Computed values

We ran optB86b-vdW on Bi1 O1 S1 (#64) and found that its density ρ is 7.75 g cm⁻³.
When Sc2S (P4/nmm) is calculated with GGA-PBEsol, the density ρ is 3.38 g cm⁻³, the energy above the convex hull of competing phases is 34 meV/atom and the DOS at E_F is 0.84 per eV per atom.
When Ti5In3 (P4/mmm) is calculated with r²SCAN, the density ρ is 6.40 g cm⁻³, the energy above the convex hull of competing phases is 14 meV/atom, the E_coh is 4.05 eV/atom and the DOS at E_F is 0.53 per eV per atom.
We ran r²SCAN on weberite-type Ag2ZnAlF7 and found that its density ρ is 5.28 g cm⁻³, its energy above the convex hull of competing phases is 1 meV/atom and its E_coh is 4.08 eV/atom.
In the lab, SiAs2 (Pbam) shows a density of 4.3 g/cm³. When orthorhombic silicon diarsenide is calculated with r²SCAN+D4, the density ρ is 4.20 g cm⁻³ and the energy above the convex hull of competing phases is -30 meV/atom.
When η-Ti3N2 is calculated with r²SCAN, the density ρ is 5.11 g cm⁻³, the energy above the convex hull of competing phases is 11 meV/atom, the E_coh is 6.38 eV/atom and the DOS at E_F is 0.35 per eV per atom.
When Al23 Ca16 Ga1 O52 (#82) is calculated with r²SCAN, the density ρ is 2.63 g cm⁻³, the energy above the convex hull of competing phases is 40 meV/atom and the E_coh is 6.14 eV/atom.
We ran r²SCAN on As32 Be16 Ge8 Nb1 Sn7 (#81) and found that its density ρ is 5.01 g cm⁻³, its energy above the convex hull of competing phases is 42 meV/atom and its E_coh is 3.55 eV/atom.